Calculations on the (001) GeMoSi surface [Cmcm] (4.6 Å thick) with r2SCAN yield a density of states within about 0.2 eV of the Fermi level of 0.669 states/eV per atom.
Calculations on NbSSe [P63mc] with rev-vdW-DF2 yield a density of states within about 0.2 eV of the Fermi level of 0.909 states/eV per atom.
With rVV10, we obtain for the (10-10) HfN surface [P63/mmc] (8.2 Å thick) a density of states within about 0.2 eV of the Fermi level of 0.355 states/eV per atom.
With r2SCAN, we obtain for the (110) L21 AlMn2V surface (10.1 Å thick) (remark: doubtful) a density of states within about 0.2 eV of the Fermi level of 0.442 states/eV per atom, a spin polarisation near the Fermi level of 18.59 % and a largest spin moment on one atom of 3.720 μB.
With PBE, we obtain for the (110) surface of L10 AuAg [P4/mmm] (10.3 Å film) a density of states within about 0.2 eV of the Fermi level of 0.255 states/eV per atom.
With PBEsol, we obtain for a (010)-oriented film of NbSi4W (thickness ≈ 12 Å, indexed as {001} in the underlying tetragonal cell, As substituted for the outermost Si) a density of states within about 0.2 eV of the Fermi level of 0.396 states/eV per atom.
Calculations on the (001) eta-AuSn4 surface [Ccce] (6.5 Å thick) with PBEsol (remark: doubtful) yield a density of states within about 0.2 eV of the Fermi level of 0.561 states/eV per atom.
With r2SCAN, we obtain for a (10-10)-oriented film of PtSn (thickness: approx. 7 Å) a density of states within about 0.2 eV of the Fermi level of 0.435 states/eV per atom.